Simulation summary

With HSE06 hybrid DFT, we obtain for the Be-Mg pair (BeC–MgC) in diamond (carbon) (in its lowest form at each charge) an ε(-1/-2) − E_VBM at ΔV/V = -1.5% (hydrostatic) of 3.172 eV, an ε(-1/-2) − E_VBM at ΔV/V = +1.5% (hydrostatic) of 3.120 eV, an ε(-1/-2) − E_VBM at -2% (001) biaxial strain, lowest-energy orientation of 3.184 eV, an ε(-1/-2) − E_VBM at +2% (001) biaxial strain, lowest-energy orientation of 2.922 eV, a (-1/-2) charge transition level above the VBM at -1% strain under uniaxial stress along [110], most favorable defect orientation of 3.092 eV and a (-1/-2) charge transition level above the VBM at +1% strain under uniaxial stress along [110], most favorable defect orientation of 3.100 eV. With HSE06 hybrid DFT, we obtain for W substituting for Cd (WCd) in CdTe (cadmium telluride) (in its lowest form at each charge) (remark: not checked against measurements) an ε(+2/+1) − E_VBM at ΔV/V = -1.5% (hydrostatic) of 0.734 eV, an ε(+2/+1) − E_VBM at ΔV/V = +1.5% (hydrostatic) of 0.811 eV, an ε(+2/+1) − E_VBM at -2% (001) biaxial strain, lowest-energy orientation of 0.610 eV, an ε(+2/+1) − E_VBM at +2% (001) biaxial strain, lowest-energy orientation of 0.661 eV, a (+2/+1) charge transition level above the VBM at -1% strain under uniaxial stress along [110], most favorable defect orientation of 0.709 eV and a (+2/+1) charge transition level above the VBM at +1% strain under uniaxial stress along [110], most favorable defect orientation of 0.723 eV. With HSE06 hybrid DFT, we obtain for the Pt-Li pair (Pt_Si–Li_i) in Si (silicon) (in its lowest form at each charge) (remark: the spin is unsure) an ε(+1/0) − E_VBM at ΔV/V = -1.5% (hydrostatic) of 0.519 eV, an ε(+1/0) − E_VBM at ΔV/V = +1.5% (hydrostatic) of 0.510 eV, an ε(+1/0) − E_VBM at -2% (001) biaxial strain, lowest-energy orientation of 0.515 eV, an ε(+1/0) − E_VBM at +2% (001) biaxial strain, lowest-energy orientation of 0.281 eV, a (+1/0) charge transition level above the VBM at -1% strain under uniaxial stress along [110], most favorable defect orientation of 0.430 eV and a (+1/0) charge transition level above the VBM at +1% strain under uniaxial stress along [110], most favorable defect orientation of 0.499 eV. With HSE06 hybrid DFT, we obtain for the Ca-F pair (CaY–FO) in bixbyite yttrium oxide (in its lowest form at each charge) (remark: the supercell may bias an open shell's anisotropy; not checked against measurements) an ε(+1/0) − E_VBM at ΔV/V = -1.5% (hydrostatic) of 0.339 eV, an ε(+1/0) − E_VBM at ΔV/V = +1.5% (hydrostatic) of 0.381 eV, an ε(+1/0) − E_VBM at -2% (001) biaxial strain, lowest-energy orientation of 0.365 eV, a (+1/0) charge transition level above the VBM at -1% strain under uniaxial stress along [110], most favorable defect orientation of 0.353 eV and a (+1/0) charge transition level above the VBM at +1% strain under uniaxial stress along [110], most favorable defect orientation of 0.367 eV. With HSE06 hybrid DFT, we obtain for the complex formed by vanadium substituting for Si and a vacancy on the C sublattice in 4H-silicon carbide [No. 186] (in its lowest form at each charge) (remark: the spin is unsure; it may have changed its form; not checked against measurements) an ε(0/-1) − E_VBM at ΔV/V = -1.5% (hydrostatic) of 1.743 eV. With HSE06 hybrid DFT, we obtain for the C-Ta pair (CO–TaHf) in HfZrO4 (HZO) [No. 7] (an ordered alloy, in its lowest form at each charge) (remark: its two charges lie on unlike sites or axes; not checked against measurements) an ε(-1/-3) − E_VBM at ΔV/V = -1.5% (hydrostatic) of 5.290 eV, an ε(-1/-3) − E_VBM at ΔV/V = +1.5% (hydrostatic) of 5.151 eV, a defect level E(-1/-3) − E_v, (001) biaxial strain of -2% of 5.270 eV, a defect level E(-1/-3) − E_v, (001) biaxial strain of +2% of 5.136 eV, a (-1/-3) charge transition level above the VBM at -1% strain under uniaxial stress along [100] of 5.216 eV and a (-1/-3) charge transition level above the VBM at +1% strain under uniaxial stress along [100] of 5.218 eV. With HSE06 hybrid DFT, we obtain for Ni substituting for Zn (NiZn) in zinc-blende ZnS [No. 216] (in its lowest form at each charge) (remark: not checked against measurements) an ε(0/-1) − E_VBM at ΔV/V = -1.5% (hydrostatic) of 2.326 eV, an ε(0/-1) − E_VBM at ΔV/V = +1.5% (hydrostatic) of 2.362 eV, an ε(0/-1) − E_VBM at -2% (001) biaxial strain, lowest-energy orientation of 2.269 eV, an ε(0/-1) − E_VBM at +2% (001) biaxial strain, lowest-energy orientation of 2.257 eV, a (0/-1) charge transition level above the VBM at -1% strain under uniaxial stress along [110], most favorable defect orientation of 2.299 eV and a (0/-1) charge transition level above the VBM at +1% strain under uniaxial stress along [110], most favorable defect orientation of 2.335 eV. Calculations on the Li-S pair (LiAl–SN) in AlN (aluminum nitride) (in its lowest form at each charge) with HSE06 hybrid DFT (remark: not checked against measurements) yield an ε(0/-1) − E_VBM at ΔV/V = -1.5% (hydrostatic) of 1.304 eV, an ε(0/-1) − E_VBM at ΔV/V = +1.5% (hydrostatic) of 1.311 eV, a defect level E(0/-1) − E_v, (001) biaxial strain of -2% of 1.396 eV, a defect level E(0/-1) − E_v, (001) biaxial strain of +2% of 1.188 eV, a (0/-1) charge transition level above the VBM at -1% strain under uniaxial stress along [100], most favorable defect orientation of 1.329 eV and a (0/-1) charge transition level above the VBM at +1% strain under uniaxial stress along [100], most favorable defect orientation of 1.286 eV.